Computed values

According to DFT-PBE, Al2CTe [R3m] (remark: doubtful: the gap is so narrow that the bands may be inverted) has a hole mass (harmonic mean over directions) of 0.276 m_e.